Simulation summary

## monoclinic Cs₂Au₆Se₃S in Cm, #8
PET-MAD-S 1.6 (machine-learned potential) results
lowest zone-centre optic mode frequency (negative when imaginary): 10.36 1/cm

## rhombohedral BaPt₂Ni in R3̄m, #166
MACE-MPA-0 (machine-learned potential) results
lowest zone-centre optic mode frequency (negative when imaginary): 37.63 1/cm

## Ru2AlSi2 in P-3m1, on the lattice of Co2AlSi2
hybrid DFT (HSE06) results
lowest zone-centre optic mode frequency (negative when imaginary): 165.7 1/cm

## D019 MoRh₃ in P6₃/mmc, #194
DFT (r2SCAN) results
lowest zone-centre optic mode frequency (negative when imaginary): 108.3 1/cm

## cubic ZrPdAuSn in F4̄3m, #216
vdW-DF3-opt1 results
lowest zone-centre optic mode frequency (negative when imaginary): 85.67 1/cm

## monoclinic N₂S₃O in Cc, #9
PBEsol+D3 results
lowest zone-centre optic mode frequency (negative when imaginary): 68.56 1/cm

## rhombohedral Sn₂Ge₃S₂Se₃ in R3m, #160, at 0.5 gigapascals
PET-MAD-S 1.6 (machine-learned potential) results
lowest zone-centre optic mode frequency (negative when imaginary): 36.72 1/cm

## Cu2MoBr6 in R-3
r2SCAN+D3(BJ) results
lowest zone-centre optic mode frequency (negative when imaginary): 45.50 1/cm